| compound | space group | system | method | remark | result |
|---|---|---|---|---|---|
| SnH2Br2 | C2/c | - | r2SCAN+D3(BJ)-ATM | doubtful | hole eff. mass (directional harmonic avg.) 1.903 m_0 |
| triclinic C$_{20}$Cl$_{14}$N$_4$ | #2 | at 3 GPa | HSE06+D3 | - | computed direct gap E$_g$,dir 2.029 eV |